Compound & Space group & System & Functional & Remark & Result \\
\hline
CdHg2SeTe2 & Cm & neutral Se vacancy, 36-atom cell & PBEsol & - & average outward displacement of the defect's nearest neighbors -0.292 Å; displacement d_max of the most displaced host atom 0.912 Å \\
KTl & - & (11-20) surface slab, around 11 Å in thickness & HISS+SOC & - & E_vac − E_CBM 2.4 eV \\
HfSn2S6 & - & Bi(Sn) defect in a sheet, sublattice concentration 1/8 & TM & - & computed largest spacing between adjacent energy levels near the Fermi level 0.697 eV; computed ε(lowest unoccupied) − ε(highest occupied) 0.000 eV \\
ordered CdS0.5Te0.5 & No. 160 & neutral Cd(Te) defect (site 2 of 4), 48-atom supercell & PBEsol & doubtful: the moment doesn't fit the electron count, so bands are partly filled on this k-mesh & net spin magnetization integrated over the cell 1.556 Bohr magnetons; highest spin magnetic moment among all atomic sites 0.152 Bohr magnetons \\
SrGaBi & No. 62 & neutral Ga(Bi) defect, 24-atom supercell, elemental reference states & optB88-vdW & doubtful: it includes the strain energy of another functional's geometry & E_f 1.0 eV \\
ordered In1.5Ga1.5BAs4 & No. 6 & - & HSE06 & - & computed largest spacing between adjacent energy levels near the Fermi level 0.466 eV; computed ε(lowest unoccupied) − ε(highest occupied) 0.466 eV \\
Ge5Si2C & No. 6 & - & r2SCAN+rVV10+SOC & - & near-Fermi-level density of states (DOS, window half-width ≈ 0.4 eV) 0.092 states/eV per atom \\
NbMo3S7Se & No. 8 & - & BEEF-vdW & - & near-Fermi-level density of states (DOS, window half-width ≈ 0.4 eV) 0.311 states/eV per atom \\